First-principles data

r2SCAN run on orthorhombic CaLaAuSi3 (Amm2) (remark: doubtful) finished: average DOS within approximately ±0.4 eV of the Fermi level = 0.354 states/eV per atom